DFT results

r²SCAN+rVV10 run on trigonal Sc₂C(01-11)/trigonal Li₂ZrF₆(10-10) stack (remark: this method failed a lab check: work of separation) finished: interface separation energy = 0.69 J/m2
r²SCAN+rVV10 run on rhombohedral Sr₃P₂O₈(0001)/orthorhombic BaPdS₂(110) stack finished: interface separation energy = 0.57 J/m2, closest atomic contact across the interface = 2.67 Å, interface dipole Δ = -1.16 eV
r²SCAN+rVV10 run on tetragonal Mn₂Au(001)/fcc Co(100) stack finished: interface separation energy = 3.45 J/m2, closest atomic contact across the interface = 2.32 Å, contact potential V_c = -0.55 eV
r²SCAN+rVV10 run on cubic TiN(100)/tetragonal Ba₄Sb₂O(001) stack (remark: this method failed a lab check: work of separation) finished: interface separation energy = 0.58 J/m2
r²SCAN+rVV10 run on cubic V₃Sb(110)/cubic NiAl(110) stack finished: interface separation energy = 4.26 J/m2, closest atomic contact across the interface = 2.50 Å, contact potential V_c = -1.06 eV
r²SCAN+rVV10 run on Tl(0001)/molybdenum disilicide-type WSi₂(101) finished: work of interfacial separation per unit area = 1.41 J/m2, metal–substrate work of adhesion W_a (not exceeding 2σ_metal) = 0.94 J/m2, contact angle = 0 degrees, interfacial distance = 2.32 Å
r²SCAN+rVV10 run on Hf(0001)/SiC(11−20) (4H type) (remark: this method failed its lab check) finished: work of interfacial separation per unit area = 4.32 J/m2, metal–substrate work of adhesion W_a (not exceeding 2σ_metal) = 4.32 J/m2, contact angle = 6 degrees
r²SCAN+rVV10 run on cubic ZrRu(100)/orthorhombic Rh₂O₃(100) stack (remark: this method failed a lab check: work of separation) finished: interface separation energy = 5.07 J/m2
r²SCAN+rVV10 run on antifluorite Rh₂P(111)/InSe(0001) [P-6m2] stack (remark: this method failed a lab check: work of separation) finished: interface separation energy = 1.02 J/m2
r²SCAN+rVV10 run on rutile IrO₂(100)/monoclinic TaSb₂(001) stack finished: interface separation energy = 4.01 J/m2, closest atomic contact across the interface = 1.91 Å, contact potential V_c = 2.42 eV
r²SCAN+rVV10 run on Pt(001) on LaInO3(100) (orthorhombic perovskite structure) (remark: this method failed a lab check: a work of adhesion's change between two substrates) finished: work of interfacial separation per unit area = 1.85 J/m2, metal–substrate work of adhesion W_a (not exceeding 2σ_metal) = 1.85 J/m2, contact angle = 105 degrees
r²SCAN+rVV10 run on hexagonal La(0001)/hexagonal LiPd(0001) stack finished: interface separation energy = 3.39 J/m2, closest atomic contact across the interface = 2.62 Å, contact potential V_c = -1.86 eV